First-principles data

Formula & Symmetry & Case & Functional & Remark & Result \\
\hline
VNi$_5$ & C2/m & cell parameters taken from NbNi$_5$ & r2SCAN & - & density of states within about 0.2 eV of the Fermi level 1.084 states/eV per atom \\
RuPtGe2Si2 & R-3m & - & PBEsol & - & density of states within about 0.2 eV of the Fermi level 0.430 states/eV per atom \\
HfTaSnTe$_6$ & P3m1 & - & rev-vdW-DF2 & - & density of states within about 0.2 eV of the Fermi level 0.601 states/eV per atom \\
Y$_2$CoIr$_2$Pd & C2/m & - & r2SCAN & not the ground state & density of states within about 0.2 eV of the Fermi level 0.589 states/eV per atom; spin polarisation near the Fermi level -4.01 %; largest spin moment on one atom 1.873 μB \\
CaHgAs & P6$_3$mc & cell parameters taken from CaAuAs & PBEsol & - & density of states within about 0.2 eV of the Fermi level 0.361 states/eV per atom \\
Mg2Pd6B & Fm-3m & - & TPSS & - & density of states within about 0.2 eV of the Fermi level 0.348 states/eV per atom \\
LuGa$_2$Al$_2$ & I4/mmm & - & PBEsol & - & density of states within about 0.2 eV of the Fermi level 0.375 states/eV per atom \\
Mg$_5$Sc$_3$ & Cmmm & - & optB88-vdW & - & density of states within about 0.2 eV of the Fermi level 0.897 states/eV per atom \\